Computed values

The initial uptake of Hf(NO3)4 with no inhibitor on native tungsten oxide, modeled as amorphous WO3 with 4.1 OH groups per nm², relative to amorphous SiO2 with 4.1 OH groups per nm² (under 10 Pa of precursor) was studied in transition-state theory on optB88-vdW//r²SCAN+rVV10 (no better than guessing on published processes) (remark: r2SCAN+rVV10 missed its lab check on sticking probabilities; first steps on ideal surfaces, not a film's selectivity; one patch of a glass that a learned potential made; the limits are for a further step that takes 1 s or no time; the slab has a lower form; this approach missed its lab check on selectivity; uptake on oxidised W may be too high), where its lower limit of log10 of the uptake rate on oxidised W over that on SiO2 (150 °C) equals 0.0 and its upper limit of log10 of the uptake rate on oxidised W over that on SiO2 (150 °C) equals 1.5.